Calculated properties

DFT-r2SCAN predicts that δ-magnesium borohydride has a largest electronic linear electro-optic coefficient r^el of 0.32 pm/V.